Computed values

Q: What does PBEsol give for Vac_F⁰ in α-aluminium trifluoride (32-atom supercell, Al-rich conditions)?
A: The defect formation enthalpy ΔH_f is 2.09 eV.

Task: estimate the PBE result for rhombohedral ordered Mg0.2Cd0.8Se in R3m.
Answer: average volume per atom 29.2 A^3/atom

Q: What does PBEsol give for CaZn3F8 in Pm-3m?
A: The E_form is -2.58 eV atom⁻¹.

Task: estimate the PBEsol result for HfCoNiSi2 in I-4m2.
Answer: density of states within about 0.4 eV of the Fermi energy 0.628 states/eV per atom, near-E_F spin polarization 1.05 % and maximum local spin moment 0.368 μ_B